{"formula": "splitting of surface-bound N2O into surface-bound NO and N on the ruthenium (0001) surface already carrying 1.9 cyclopentadienyl ligands per square nanometer", "case": "in-plane cell area 1.59 nm²", "xc": "harmonic transition-state theory on rev-vdW-DF2", "remark": "this method missed its lab check on clean surfaces' barriers", "200 °C forward rate constant, log10(k/s⁻¹)": 11.5, "300 °C forward rate constant, log10(k/s⁻¹)": 11.8, "400 °C forward rate constant, log10(k/s⁻¹)": 12.0, "log10 kb (s⁻¹ per site, unit coverages) at 300 °C": -6.0, "log10 γ (reaction probability per gas-phase collision with the surface, no blocking by the layer, 300 °C)": 0.0}
{"formula": "bond scission of adsorbed CO2 that gives CO* and O* on iridium (100)", "xc": "harmonic transition-state theory on rev-vdW-DF2", "remark": "this method missed its lab check on barriers", "200 °C forward rate constant, log10(k/s⁻¹)": 13.0, "300 °C forward rate constant, log10(k/s⁻¹)": 13.1, "400 °C forward rate constant, log10(k/s⁻¹)": 13.1, "log10 kb (s⁻¹ per site, unit coverages) at 300 °C": 4.0, "log10 of the probability of reaction per surface impingement from the gas at 300 °C": -1.1}
{"formula": "reaction Rh(acac)(cod)* → Rh(cyclo[CCH2CH2CHCHCH2CH2CH])(acac)* + H* on Rh(211) precovered with 7.9 NH per nm²", "case": "1.78 nm² cell, acac: acetylacetonate, cod: 1,5-cyclooctadiene", "xc": "harmonic transition-state theory on RPBE//rev-vdW-DF2", "remark": "the surface itself rearranges; the layer rearranges into a higher form than its reference, and a lower one may exist; may be too fast, as any rise to the separated fragments isn't counted; the reactant is unbound in this method, so this means little", "200 °C forward rate constant, log10(k/s⁻¹)": -7.8, "300 °C forward rate constant, log10(k/s⁻¹)": -4.2, "400 °C forward rate constant, log10(k/s⁻¹)": -1.7}